{"formula": "Al2GaAs3", "sg": "I-4m2", "case": "biaxially strained by -2.4% in the (110) plane", "xc": "DFT-LDA", "calculated band gap [eV]": 1.11}
{"formula": "Mg2ScSn", "sg": "P4/mmm", "case": "+2.4% biaxial strain in the (001) plane", "xc": "WC", "calculated band gap [eV]": 0.00}
{"formula": "Cs2Zn3Zr2S8", "sg": "P-1", "xc": "hybrid DFT (HSE06)", "calculated band gap [eV]": 2.89}
{"formula": "Al2GaScN4", "sg": "Pm", "case": "biaxially strained by -1% in the (100) plane", "xc": "DFT (PBEsol)", "calculated band gap [eV]": 3.05}
{"formula": "Mo2CrLi3O6", "sg": "C2/m", "xc": "vdW-DF-cx", "remark": "not the ground state", "calculated band gap [eV]": 0.00}
{"formula": "BaMg2SeS2", "sg": "Immm", "case": "-3% uniaxial strain along [001]", "xc": "hybrid DFT (HSE06)", "calculated band gap [eV]": 2.69}
{"formula": "Li2CsCl3", "sg": "Immm", "xc": "GW (G0W0@r2SCAN)", "calculated band gap [eV]": 8.22}
{"formula": "GaAl4CuO8", "sg": "R3m", "xc": "HSEsol", "calculated band gap [eV]": 2.43}
{"formula": "PdCuSr2Cl8", "sg": "Fmmm", "xc": "hybrid DFT (HSE06)", "remark": "not the ground state", "calculated band gap [eV]": 2.28}
{"formula": "ordered TaSi0.5Ge1.5", "sg": "P3m1", "xc": "hybrid DFT (HSE06)", "calculated band gap [eV]": 0.00, "observed": "TaSi0.5Ge1.5 (alloy): band gap = 0 eV (metallic, no gap)"}
{"formula": "TiSi2S6", "sg": "P-31m", "xc": "MS1", "calculated band gap [eV]": 0.00}
{"formula": "LaFBr2", "sg": "P63/mmc", "case": "+1.5% uniaxial strain along [11-20]", "xc": "BEEF-vdW", "calculated band gap [eV]": 3.07}
{"formula": "ordered Sn0.5Ge1.5C", "sg": "P3m1", "case": "pressure: 7.5 GPa", "xc": "DFT-LDA", "calculated band gap [eV]": 0.00}
{"formula": "LiGeAs", "sg": "R-3m", "case": "lattice fixed to that of LiSnAs", "xc": "LAK", "calculated band gap [eV]": 0.00}
{"formula": "rock-salt scandium(III) nitride", "sg": "Fm-3m", "case": "biaxially strained by +3% in the (110) plane", "xc": "hybrid DFT (HSE06)", "calculated band gap [eV]": 0.82, "observed": "unstrained ScN (Fm-3m): band gap = 0.9 eV"}
{"formula": "HgBe3S4", "sg": "Cmmm", "xc": "DFT (PBEsol)", "calculated band gap [eV]": 0.00}